{"formula": "CdZnS2", "sg": "P-4m2", "case": "+2.4% biaxial strain in the (001) plane, other dimensions held", "xc": "PET-OMAD-S+D3(BJ) (machine-learned potential)", "remark": "without LO-TO splitting", "highest optical phonon frequency at Γ [cm^-1]": 295}
{"formula": "cubic diamond (C)", "case": "+1.6% uniaxial strain along [001]", "experimental value": "unstrained C (diamond, Fd-3m): highest zone-centre phonon = 1332 cm⁻¹ (single crystal, Raman)", "xc": "PBE", "remark": "without LO-TO splitting", "highest optical phonon frequency at Γ [cm^-1]": 1288}